Simulation summary

NbCoNiZn (space group F-43m, no. 216) was studied in r2SCAN, where its calculated electronic band gap equals 0.00 eV.